Computed values

Q: What does r2SCAN give for TaPd (Pmma)?
A: The volume is 16 Å³ per atom.

Task: estimate the mTASK result for tetragonal cesium calcium magnesium antimonide Cs2CaMgSb2 (P-4m2, no. 115).
Answer: calculated smallest direct gap 3.181 eV

Task: estimate the PET-MAD-S 1.6 (machine-learned potential) result for tetragonal Lu-Sc-Zn-In compound LuScZnIn (I4/mmm, no. 139) (+3% equibiaxial strain in (110)).
Answer: volume 22 Å³ per atom

Task: estimate the PBEsol result for tetragonal Mg-Ir-Al compound MgIr2Al3 (P4/mmm, no. 123).
Answer: energy of formation -0.6 eV per atom

Q: What does r2SCAN+SOC give for tetragonal Hf-Mo-Ag compound Hf2MoAg (P4/mmm, no. 123)?
A: The energy of formation is -0.1 eV per atom.

Task: estimate the LDA result for hexagonal vanadium sulfide VS2 (P6_3/mmc, no. 194) (in the unit cell of NbS2).
Answer: net moment 0.1 μB per atom

Q: What does HSE06 give for rhombohedral Ta-Nb-Au compound TaNb2Au6 (R-3m, no. 166) (at a pressure of 4 GPa) (remark: without LO-TO splitting)?
A: The top optical phonon is 193 cm⁻¹.

Q: What does r2SCAN+rVV10 give for Cs2CaMnBr6 (P-3m1)?
A: The mean electron mass is 1.56 electron masses.

Q: What does mBEEF give for trigonal MgBaAsH (P3m1, no. 156) (in the unit cell of BaMgSbH)?
A: The calculated smallest direct gap is 2.172 eV.

Task: estimate the r2SCAN result for orthorhombic Nb-Ni compound NbNi2 (Immm, no. 71) (+2.4% equibiaxial strain in (001)).
Answer: lattice constant a 2.872 Å, lattice constant b 3.572 Å, lattice constant c 7.735 Å, density 8.803 g/cm³, mean distance to the nearest neighbour 2.555 Å and shortest distance from Ni to its first shell of neighbours 2.555 Å

Task: estimate the DD-r2SCANH+SOC result for chalcopyrite SnZnP2 (I-42d, no. 122).
Answer: calculated band gap 1.7 eV
In experiments on SnZnP2 (I-42d), the band gap is 1.66 eV (298 K, direct).

Q: What does HSE03 give for rhombohedral zirconium niobium carbide ZrNb2C2 (R-3m, no. 166) (in the unit cell of TaNb2C2)?
A: The density of states within about 0.2 eV of the Fermi level is 0.199 states/eV per atom.

Q: What does SevenNet-l3i5 (machine-learned potential) give for cubic palladium gallium fluoride PdGa2F6 (Fm-3m, no. 225) (remark: without LO-TO splitting)?
A: The top optical phonon is 575 cm⁻¹.

Q: What does HSE06+D3(BJ) give for rhombohedral silver zirconium chloride Ag2ZrCl6 (R-3, no. 148) ((0001) biaxial strain, ε_∥ = +2%, ε_⊥ = 0) (remark: without LO-TO splitting)?
A: The top optical phonon is 329 cm⁻¹.

Q: What does rMS-RPBEl give for tetragonal Hf-Nb-Ni-Pd compound Hf4Nb4Ni3Pd (I4mm, no. 107)?
A: The density of states within about 0.4 eV of the Fermi level is 0.805 states/eV per atom.

Q: What does r2SCAN+D3(BJ) give for Rb2SrCdCl6 (Fm-3m) (remark: doubtful)?
A: The hole mass (harmonic mean over directions) is 1.851 m_e.

Task: estimate the PBEsol result for rhombohedral Al6TeO12 (R-3, no. 148).
Answer: elastic Debye temperature 795.2 K

Task: estimate the r2SCAN result for monoclinic magnesium phosphide MgP4 (P2_1/c, no. 14) (at a pressure of 7.5 GPa).
Answer: longest distance from Mg to its first shell of neighbours 2.733 Å and change in volume -9.136 %

Task: estimate the LDA result for orthorhombic lead cadmium tin selenide PbCdSn2Se4 (Pmmm, no. 47).
Answer: energy of formation -0.4 eV per atom

Q: What does PET-MAD-S 1.6 (machine-learned potential) give for orthorhombic Au2BaSiSe4 (I222, no. 23) (remark: without LO-TO splitting)?
A: The top optical phonon is 400 cm⁻¹.

Q: What does PBEsol give for Ba2AuCu (R3m)?
A: The bulk modulus is 20 GPa.

Q: What does HSE06 give for tetragonal gold cadmium iodide Au2CdI4 (P-42m, no. 111) (remark: without LO-TO splitting)?
A: The top optical phonon is 139 cm⁻¹.

Task: estimate the r2SCAN result for Sc4SSe3Te2 (R3m) (on the lattice of In4SSe3Te2).
Answer: calculated band gap 1.1 eV

Q: What does PBEsol give for hexagonal Ti6SeO5 (P-62m, no. 189) (+2% equibiaxial strain in (10-10))?
A: The volume is 11 Å³ per atom.

Q: What does PET-MAD-S 1.6 (machine-learned potential) give for tetragonal lithium indium selenide LiInSe2 (P-4m2, no. 115)?
A: The shear modulus (Hill average) is 16.51 GPa, the Young's modulus (Hill average) is 42.93 GPa, the elastic constant C11 is 73.29 GPa, the elastic constant C12 is 13.68 GPa, the elastic constant C13 is 26.40 GPa and the elastic constant C33 is 45.38 GPa.

Task: estimate the HSE06 result for tetragonal La-Rh-Zn compound La3RhZn2 (P4/mmm, no. 123).
Answer: calculated band gap 0.0 eV

Task: estimate the HSE06 result for trigonal MoW2Si2C5 (P3m1, no. 156).
Answer: energy of formation 0.4 eV per atom

Task: estimate the r2SCAN result for tetragonal TiSiO4 (I4_1/a, no. 88).
Answer: lowest optical phonon at the zone centre (negative if imaginary) 223.4 cm⁻¹, mean electronic relative permittivity 5.606, long-wavelength refractive index (mean over directions) 2.368 and birefringence (extraordinary less ordinary index) -0.040

Task: estimate the WC result for cubic double perovskite TaAlSr2O6 (ε_[001] = +2.4%, uniaxial).
Answer: calculated band gap 3.6 eV

Q: What does r2SCAN+D3(BJ)-ATM give for monoclinic scandium bismuth telluride Sc2BiTe (C2/m, no. 12)?
A: The volume is 26 Å³ per atom.

Q: What does MN15 give for orthorhombic barium lead telluride BaPb3Te4 (Cmmm, no. 65)?
A: The calculated band gap is 2.6 eV.

Task: estimate the r2SCAN+D3(BJ) result for orthorhombic indium niobium oxide InNbO4 (Pnc2, no. 30) (+2.4% equibiaxial strain in (001)).
Answer: calculated smallest direct gap 3.622 eV